DFT results

Crystal  Symmetry  Functional  Result
CsIrPbH6  P3m1  r²SCAN with spin–orbit coupling  spin-orbit-induced spin splitting in the valence band 150 meV; spin-orbit-induced spin splitting in the conduction band 70 meV; SOC-induced spin-splitting parameter α (conduction band) 0.58 eV Å
Na2HPO4  P21/c  r²SCAN with spin–orbit coupling  spin-orbit-induced spin splitting in the valence band 0.00 meV; spin-splitting parameter α of the valence band 0.00 eV Å; spin-orbit-induced spin splitting in the conduction band 0.00 meV; SOC-induced spin-splitting parameter α (conduction band) 0.00 eV Å
bischofite (MgCl2·6H2O)  -  r²SCAN with spin–orbit coupling  spin-orbit-induced spin splitting in the valence band 0.00 meV; spin-splitting parameter α of the valence band 0.00 eV Å; spin-orbit-induced spin splitting in the conduction band 0.00 meV; SOC-induced spin-splitting parameter α (conduction band) 0.00 eV Å
WMo3Te6Se2  P-6m2  r²SCAN with spin–orbit coupling  spin-orbit-induced spin splitting in the valence band 14 meV; spin-orbit-induced spin splitting in the conduction band 18 meV